With r2SCAN, we obtain for CdHgS2 in P-4m2, No. 115 (3/3 superlattice) a volume of 25.7 Å³ per atom.

Calculations on Ti3Co2Ir3 in P-62m, No. 189 with PBEsol yield a lowest optical phonon at the zone centre (negative if imaginary) of 86.56 cm⁻¹.

Calculations on Ti3Pb in Cmcm, No. 63 with SevenNet-0 (machine-learned potential) (remark: doubtful) yield an energy of formation of -0.12 eV per atom.

Calculations on Be3Zn5S8 in P3m1, No. 156 with r2SCAN yield a hole mass (harmonic mean over directions) of 0.584 m_e.